When a shorted capacitor of polar (Pca21) Hf0.5Zr0.5O2 (111) between Ru(0001) electrodes (6 cation planes thick, ordered alloy, hcp Ru strained to fit the film, abrupt single-domain model, polarization counted from cubic fluorite, polarized from bottom to top, with one added O atom just above cation plane 4 from the bottom (by its place in the cubic fluorite), one per 45 Å², neutral cell, planes counted from the interface that the polarization points away from) is calculated with r2SCAN+rVV10 (remark: not checked against measurements; the added atom left the layer that it was put in), the out-of-plane polar cation-anion offset in cation plane 1 is 0.17 Å, the out-of-plane polar cation-anion offset in cation plane 2 is 0.20 Å, the out-of-plane polar cation-anion offset in cation plane 3 is 0.19 Å, the out-of-plane polar cation-anion offset in cation plane 4 is 0.20 Å, the out-of-plane polar cation-anion offset in cation plane 5 is 0.19 Å and the out-of-plane polar cation-anion offset in cation plane 6 is 0.22 Å.